Titanium replacing scandium (Ti_Sc) in ScVC₂ in #166 (25% Ti) was studied in r²SCAN, where its D(E) averaged from about 0.4 eV below to about 0.4 eV above E_F equals 0.270 states/eV per atom.

rhombohedral MoB₂ was studied in PBEsol, where its D(E) averaged from about 0.4 eV below to about 0.4 eV above E_F equals 0.292 states/eV per atom.

GaAlNAs in #25 was studied in PBE+D3(BJ), where its D(E) averaged from about 0.4 eV below to about 0.4 eV above E_F equals 0.153 states/eV per atom.

Ga3AsSb2 in P3m1 was studied in LDA (remark: doubtful), where its D(E) averaged from about 0.4 eV below to about 0.4 eV above E_F equals 0.045 states/eV per atom.